Simulation summary

A (100) surface slab of SrMgAg intermetallic (~9 Å thick, indexed on the ordered crystal's axes, outermost Ag replaced by Cu) was studied in r2SCAN, where its density of states within about 0.2 eV of the Fermi level equals 0.544 states/eV per atom.
Within HSE06, CrRh$_{2}$Te$_{4}$ (chromium rhodium telluride) in #12 is found to have a density of states within about 0.2 eV of the Fermi level of 0.221 states/eV per atom, a spin polarisation near the Fermi level of 77.34 % and a largest spin moment on one atom of 3.649 μB.